Calculated properties

| Crystal | System | Theory | Remark | Result |
|---|---|---|---|---|
| oxygen-vacancy–hydrogen complex near the amorphous SiO<sub>2</sub>/amorphous InGaZnO<sub>4</sub> interface (model no. 2) | 0.5 Å into the amorphous SiO2 from interface 2 | HSE06 | one site in one model; includes a wider rearrangement of the stack; the passivant doesn't stay bonded at the defect; its depth differs with its charge; not checked against measurements | E<sub>reaction</sub> (passivation, H<sub>2</sub> reservoir) at E<sub>F</sub> = E<sub>midgap</sub> of amorphous InGaZnO<sub>4</sub>, negative for exothermic -1.76 eV |
| O dangling bond (backed by one Si) with added H near the interface of SiO2 on Si(001) (model 3) | 5.4 Å into the amorphous SiO2 from interface 1 | r2SCAN | one site in one model; a lower structure may be missing; the same calculation in HSE06 missed its lab check | passivation reaction energy ΔE<sub>r</sub> (products minus reactants, H<sub>2</sub> molecules as the atom reservoir, E<sub>F</sub> at mid-gap of Si) -2.28 eV |
| •Si≡C3 center with H added close to the interface of SiO<sub>2</sub> with (11-20)-oriented 4H-SiC | 0.8 Å into the 4H-SiC from interface 2 | HISS | one site in one model; a lower structure may be missing; the same calculation in HSE06 missed its lab check | passivation energy (negative if exothermic) relative to molecular H<sub>2</sub>, for E<sub>F</sub> at the 4H-SiC mid-gap -1.35 eV |
| oxygen-vacancy–hydrogen complex near the interface of an amorphous HfO<sub>2</sub> film on amorphous InGa<sub>3</sub>Zn<sub>2</sub>O<sub>8</sub> | 5.8 Å into the amorphous HfO2 from interface 1 | HISS | one site in one model; a lower structure may be missing; the passivant doesn't stay bonded at the defect; not checked against measurements | E<sub>reaction</sub> (passivation, H<sub>2</sub> reservoir) at E<sub>F</sub> = E<sub>midgap</sub> of amorphous InGa<sub>3</sub>Zn<sub>2</sub>O<sub>8</sub>, negative for exothermic -2.21 eV |
| a regular Sn-Al bond with added H near the interface of amorphous Al2O3 on SnO(001) | 0.7 Å into the SnO from interface 1 | r²SCAN+rVV10 | one site in one model; the passivant doesn't stay bonded at the defect; the defect moves or rebonds away from this site; not checked against measurements | passivation reaction energy relative to H<sub>2</sub> molecules, with the Fermi level at SnO midgap (negative if exothermic) 0.27 eV |
| Hf on Ga's site with added H near the interface of amorphous Al2O3 on amorphous InGaZnO4 | 3.8 Å into the amorphous InGaZnO4 from interface 1 | r2SCAN | one site in one model; includes a wider rearrangement of the stack; not checked against measurements | E<sub>reaction</sub> (passivation, H<sub>2</sub> reservoir) at E<sub>F</sub> = E<sub>midgap</sub> of amorphous InGaZnO<sub>4</sub>, negative for exothermic -1.66 eV |
| oxygen-vacancy–hydrogen complex near the interface of an amorphous HfO<sub>2</sub> film on amorphous In<sub>2</sub>O<sub>3</sub> | 1.0 Å into the amorphous HfO2 from interface 1 | r2SCAN | one site in one model; a lower structure may be missing; the passivant doesn't stay bonded at the defect; a nearby site is lower; a lower state of another sort isn't counted; its depth differs with its charge; not checked against measurements | E<sub>reaction</sub> (passivation, H<sub>2</sub> reservoir) at E<sub>F</sub> = E<sub>midgap</sub> of amorphous In<sub>2</sub>O<sub>3</sub>, negative for exothermic -1.65 eV |
| N on O's site with added H near the interface of amorphous HfO2 on amorphous InGaZn4O7 | 6.7 Å into the amorphous InGaZn4O7 from interface 1 | HSE06 | one site in one model; includes a wider rearrangement of the stack; the passivant doesn't stay bonded at the defect; its depth differs with its charge; not checked against measurements | E<sub>reaction</sub> (passivation, H<sub>2</sub> reservoir) at E<sub>F</sub> = E<sub>midgap</sub> of amorphous InGaZn<sub>4</sub>O<sub>7</sub>, negative for exothermic -1.84 eV |
| substitutional zinc on the indium site with additional hydrogen in the vicinity of the amorphous Al<sub>2</sub>O<sub>3</sub>/bixbyite In<sub>2</sub>O<sub>3</sub>(001) interface | 3.9 Å into the bixbyite In2O3 from interface 1 | HISS | one site in one model; not checked against measurements | reaction energy of defect passivation against H<sub>2</sub> molecules, with E<sub>F</sub> half the band gap below the conduction band edge of bixbyite-structured In<sub>2</sub>O<sub>3</sub> (negative for an exothermic reaction) -2.40 eV |
| oxygen-vacancy–hydrogen complex near the interface of an amorphous HfO<sub>2</sub> film on amorphous In<sub>3</sub>GaZn<sub>2</sub>O<sub>8</sub> | 0.5 Å into the amorphous In3GaZn2O8 from interface 2 | HSE06 | one site in one model; the defect moves or rebonds away from this site; a lower structure may be missing; the passivant doesn't stay bonded at the defect; includes a wider rearrangement of the stack; not checked against measurements | E<sub>reaction</sub> (passivation, H<sub>2</sub> reservoir) at E<sub>F</sub> = E<sub>midgap</sub> of amorphous In<sub>3</sub>GaZn<sub>2</sub>O<sub>8</sub>, negative for exothermic -1.43 eV |
| oxygen-vacancy–hydrogen complex near the interface of an amorphous Al<sub>2</sub>O<sub>3</sub> film on amorphous InGaZn<sub>4</sub>O<sub>7</sub> | 2.2 Å into the amorphous InGaZn4O7 from interface 1 | HISS | one site in one model; a lower structure may be missing; the passivant doesn't stay bonded at the defect; includes a wider rearrangement of the stack; its depth differs with its charge; not checked against measurements | E<sub>reaction</sub> (passivation, H<sub>2</sub> reservoir) at E<sub>F</sub> = E<sub>midgap</sub> of amorphous InGaZn<sub>4</sub>O<sub>7</sub>, negative for exothermic -1.24 eV |
| a Ga dangling bond (backed by three As) with added H near the interface of HfO2 on GaAs(110) | 0.9 Å into the GaAs from interface 1, the upper (110) face of GaAs against HfO2 | r2SCAN | one site in one model; a lower structure may be missing; not checked against measurements | passivation reaction energy relative to H<sub>2</sub> molecules, with the Fermi level at GaAs midgap (negative if exothermic) -0.52 eV |
| threefold-coordinated Ge defect (bonded to three Ge) to which H is added, near the interface of SiO<sub>2</sub> on (001)-oriented Ge | 0.7 Å into the Ge from interface 1 | HISS | one site in one model; a lower structure may be missing; not checked against measurements | passivation reaction energy ΔE<sub>r</sub> (products minus reactants, H<sub>2</sub> molecules as the atom reservoir, E<sub>F</sub> at mid-gap of Ge) -0.69 eV |
| dangling bond on oxygen bridging two aluminum atoms, with hydrogen introduced, near the interface of an amorphous Al<sub>2</sub>O<sub>3</sub> film on a single layer of MoS<sub>2</sub> | 0.9 Å into the amorphous Al2O3 from interface 2 | HSE06+D3(BJ) | one site in one model; a lower structure may be missing; not checked against measurements | passivation reaction energy (negative if exothermic) exchanging atoms with H2 molecules (Fermi level at mid-gap of monolayer MoS2) -1.51 eV |
| N on Si's site with added H near the interface of HfO2/SiO2 on Si0.75Ge0.25(001) strained to Si | 2.7 Å into the Si0.75Ge0.25 from interface 1, the upper (001) face of Si0.75Ge0.25 against SiO2 | r2SCAN | one site in one model; not checked against measurements | passivation reaction energy relative to H<sub>2</sub> molecules, with the Fermi level at Si<sub>0.75</sub>Ge<sub>0.25</sub> midgap (negative if exothermic) -0.78 eV |
| •Si≡C3 center with H added close to the interface of Al<sub>2</sub>O<sub>3</sub> with (0001)-oriented 4H-SiC | 0.9 Å into the 4H-SiC from interface 1, the Si face, (0001), of 4H-SiC against Al2O3 | r2SCAN | one site in one model; a lower structure may be missing; the same calculation in HSE06 missed its lab check | passivation energy (negative if exothermic) relative to molecular H<sub>2</sub>, for E<sub>F</sub> at the 4H-SiC mid-gap -1.43 eV |